Calculated properties

Calculations on Cu substituting for Ag in SrAg2GaSn in I4mm (1 in 10) with DFT-r2SCAN yield a lattice constant a of 4.643 Å, a lattice constant c of 10.83 Å, a mean distance from the doped site to its 4 nearest neighbours of 2.551 Å and a change in volume per atom of -1.276 %.
With DFT-r2SCAN, we obtain for a substitutional P impurity at the O site (site 1 of 4) in Ba₄O₁₀Ru₃ in #64 (substitution level 1/20) a lattice constant a of 5.887 Å, a lattice constant b of 13.32 Å, a lattice constant c of 13.39 Å, a mean distance from the doped site to its 2 nearest neighbours of 2.079 Å and a change in volume per atom of 4.501 %.
With DFT-r2SCAN, we obtain for Ag₂In₂SeTe₃ in #5 a lattice constant a of 14.06 Å, a lattice constant b of 6.447 Å, a lattice constant c of 6.408 Å and a β of the conventional cell of 116.5 °.
With DFT-r2SCAN, we obtain for AsSbSc₂ in #12 a lattice constant a of 6.915 Å, a lattice constant b of 3.990 Å, a lattice constant c of 7.016 Å, a density of 5.206 g/cm³, a mean distance to the nearest neighbour of 2.800 Å and a mean distance from As to its 6 nearest neighbours of 2.761 Å.
Calculations on Ca2AgZn3Sn4 in P-4m2 with DFT-r2SCAN yield a lattice constant a of 4.511 Å and a lattice constant c of 11.57 Å.
Calculations on a substitutional Te impurity at the Se site in CoHf₆Se₂ in #157 (substitution level 1/6) with DFT-r2SCAN yield a lattice constant a of 7.484 Å, a lattice constant c of 3.505 Å, a mean distance from the doped site to its 9 nearest neighbours of 2.925 Å and a change in volume per atom of 1.587 %.
Calculations on PtAu in P4/nmm with DFT-r2SCAN yield a lattice constant a of 2.818 Å and a lattice constant c of 8.233 Å.
With DFT-r2SCAN, we obtain for cadmium diarsenide (CdAs₂) in #98 a lattice constant a of 8.051 Å and a lattice constant c of 4.708 Å. Experiment gives CdAs2 (I4122) a = 7.954, c = 4.678 Å (tetragonal, 300 K).